Simulation summary

Mn at the Σ3 (112)[1-10] symmetric tilt grain boundary in fcc Cu, 1.6 solute atoms per nm² by RPBE (remark: the same calculation in r2SCAN missed its lab check) => segregation energy at the most favorable segregation site, referenced to the lowest-energy bulk Cu site (negative means segregation is favorable) -0.09 eV